First-principles data

DFT-HSE06 predicts that the (110) surface of MoPAs (C2/m) (5.9 Å film) (remark: doubtful: it includes the strain energy of another functional's geometry) has a γ_surf of 1.47 J/m2.
SevenNet-l3i5 (machine-learned potential) gives the point defect Mo_Ga⁰ in GaCoMo (I4mm) (27-atom cell, from the pure elements) (remark: doubtful: it relaxed to a cell whose proportions differ from the given one's by over 8%) a formation energy of 0.40 eV.
DFT-PBEsol predicts that the (001) surface of AgCu4 (C2/m) (4.1 Å film) has a mean density of states in a window of roughly ±0.2 eV centred on E_F of 0.298 states/eV per atom.
DFT-r2SCAN predicts that Al2Ru4ScLu5 (I4/mmm) has a mean density of states in a window of roughly ±0.4 eV centred on E_F of 0.492 states/eV per atom and an enthalpy of mixing ΔH_mix from the P4/mmm end members Sc3Ru2Al and Lu3Ru2Al of 13.50 meV atom⁻¹.
DFT-r2SCAN predicts that the point defect Li_i⁰ in Al3N2As (P3m1) (36-atom cell) has a greatest distance moved by any host atom of 1.355 Å.
DFT-PBEsol predicts that the point defect V_Ge⁰ (site 1 of 2) in Ge2Si5C5Sn2 (R3m) (42-atom cell, from the pure elements) (remark: doubtful: two programs disagree under PBEsol) has a formation energy of -0.40 eV.
WC predicts that a neutral Ti vacancy (site 3 of 4) in Ti5Nb3C4 (Cm) (24-atom cell) has a mean density of states in a window of roughly ±0.4 eV centred on E_F of 0.586 states/eV per atom.
r2SCAN+D4 gives Ga2ZnBa8 (C2/m) a mean density of states in a window of roughly ±0.4 eV centred on E_F of 0.939 states/eV per atom.
DFT-PBEsol predicts that the InAg2Zr(110) surface (P4mm) (4.5 Å film) has a workfunction of 4.24 eV.
DFT-PBEsol predicts that ordered In0.5Al0.5Po (I4/mcm) has a computed electronic band gap of 0.00 eV.
HSEsol gives the (010) surface of WMo2Ge6 (Immm) (4.1 Å film) a mean density of states in a window of roughly ±0.2 eV centred on E_F of 0.816 states/eV per atom.
DFT-HSE06 predicts that TiHf2Mg3N6 (C2/m) has an E_form of -1.48 eV/atom.